Cd4SeSPo2 (I-4)
functional: PET-MAD-S 1.6+D3(BJ) (machine-learned potential)
lowest optical phonon at the zone centre (negative if imaginary): 29.62 cm⁻¹

MgCdHg₂Te₄ (Pm)
functional: r2SCAN+D3(BJ)-ATM
lowest optical phonon at the zone centre (negative if imaginary): 17.59 cm⁻¹